With rev-vdW-DF2, we obtain for rhombohedral Pb3NiTe4 [R3m, rhombohedral] a DOS near EF (about ±0.2 eV) of 0.700 states/eV per atom.

Calculations on Ag2Co2AlGaO6 [Pmm2] (spins ferromagnetic) with DFT-PBE yield an E_f of -1.08 eV/atom.